* Ba2Pt4Zn3In [P-4m2]: DFT-r2SCAN electronic DOS at the Fermi energy 0.40 per eV per atom
* KAgReCl6 [P-31c]: r2SCAN+rVV10 electric field gradient Vzz at Re -0.29 ×10²¹ V/m², asymmetry parameter of the electric field gradient at Re 0.08, Re quadrupolar coupling constant CQ (absolute value) 13.5 MHz, Re NQR frequency ν_NQR (highest line) 4.06 MHz, electric field gradient Vzz at Cl 14.4 ×10²¹ V/m², asymmetry parameter of the electric field gradient at Cl 0.33